Calculated properties

- tetragonal CuGaGeS4 (I-4): r2SCAN shear modulus 34 GPa, Young's modulus (Y) 83 GPa
- monoclinic MgNb3O8 (Cm): r2SCAN formation energy per atom -2.89 eV atom⁻¹
- monoclinic LuTiO3Br (C2/m): r2SCAN magnetic moment 0.00 μ_B/atom
- rhombohedral GaSnO2 (R-3m): isotropic Eliashberg theory in r2SCAN T_c obtained from the isotropic Eliashberg equations with the r²SCAN functional 0.1 K
- tetragonal MnTi2O4 (I4_1/a): r2SCAN+U (remark: the magnetic order is undecided) largest atomic magnetic moment 4.06 Bohr magnetons, saturation magnetization 0.43 T, energy of the lowest non-ferromagnetic order relative to the ferromagnetic state -20 meV per magnetic atom
- rhombohedral CuHf4N3 (R-3m), neutral nitrogen monovacancy, N-rich: r2SCAN ΔE_f 3.63 eV
- Li9AgCd2 (P-1): r2SCAN+rVV10 shear modulus 13 GPa, Young's modulus (Y) 32 GPa
- Cu2InAlSe2S2 (P1), (100) surface: r2SCAN electron affinity (semilocal DFT) 4.37 eV, IE (semilocal DFT) 5.30 eV
- orthorhombic ordered Hf0.875Ti0.125SnO4 (Fmmm): r2SCANh calculated energy gap including spin-orbit interaction 3.79 eV, density 7.88 g/cc, E_compound − E_competing phases 29 meV per atom
- monoclinic BeGeAsP (Cc), substitutional gallium impurity at the arsenic site: the study of a defect (r2SCAN, against HSE06's band edges) defect formation energy (DFE) with E_F at the center of the band gap, under defect-favoring growth conditions 1.87 eV
- Ca4Bi2O (I4/mmm): r2SCAN+rVV10 bulk modulus B_0 51 GPa
- hexagonal SrCd2 (P6/mmm): r2SCAN+rVV10 calculated electronic band gap 0.00 eV
- Ruddlesden–Popper Ba3Zr2O7, lithium interstitial: SCAN (remark: may include the filling of a band) binding energy E_b of one inserted Li atom -1.57 eV, voltage for inserting one lithium atom -1.57 V
- CsTaWO6 (Imma), (011) surface: r2SCAN (remark: may be polar) specific surface energy 0.98 J m-2
- triclinic Zr15N16 (P-1): PBEsol bulk modulus B_0 253 GPa
- BiInO4 (Cmmm), interstitial B: r2SCAN binding energy E_b of one inserted B atom 4.72 eV, relaxation volume Ω_rel of an interstitial boron atom 17.3 Å³, net spin moment change of the simulation cell after inserting one boron atom 0.00 Bohr magnetons
- cubic ZrPdSn (F-43m), neutral zirconium monovacancy, Zr-rich: r2SCAN ΔE_f 4.75 eV
- rhombohedral Sc2BiS (R-3m): r2SCAN shear modulus 48 GPa, Young's modulus (Y) 120 GPa
- stannite Cu2CdSiTe4: r2SCAN ε_∞ (r2SCAN) 10.76
- AlTi2V2N3 (P63/mmc), neutral N vacancy, N-rich: r2SCAN ΔE_f 3.02 eV
- monoclinic Be8Si8Sb15N (C2): HSEsol density 4.94 g/cc, E_compound − E_competing phases 135 meV per atom
- cubic UB12 (Fm-3m), (331) surface: r2SCAN specific surface energy 3.35 J m-2
- tetragonal ScMgMo (P4/nmm): r2SCAN magnetic moment 0.00 μ_B/atom
- orthorhombic SrZnSnSe4 (Ama2): r2SCAN bulk modulus B_0 34 GPa
- monoclinic FeTi2O2(PO4)2 (P2_1/c): r2SCAN+U (remark: the magnetic order is undecided) magnetic moment 0.27 μ_B/atom
- KSc3Se4 (P63/mmc): r2SCAN+rVV10 shear modulus 35 GPa, Young's modulus (Y) 87 GPa
- tetragonal ZnIn2PbP4 (I-42m): r2SCAN atomic volume 24.8 A^3/atom
- orthorhombic Sc2Mo3O12 (Pbcn), (100) surface, on: anion: r2SCAN+U H adsorption energy at an anion site 0.25 eV
- tetragonal ReTe2Cl4 (I-4): r2SCAN+rVV10 density 4.88 g/cc, E_compound − E_competing phases 5 meV per atom, cohesive energy 3.23 eV atom⁻¹
- trigonal Fe2Co3Ga (P-3m1), (10-14) surface: r2SCAN specific surface energy 2.41 J m-2
- tetragonal CdGa2GeN4 (I-42m): G0W0 with spin-orbit coupling calculated electronic band gap 2.59 eV
- orthorhombic Sr2SnSe3F2 (Pnma): DD-r2SCANH with spin-orbit coupling calculated electronic band gap 2.99 eV; vs observed: Sr2SnSe3F2 (orthorhombic): band gap 2.24 eV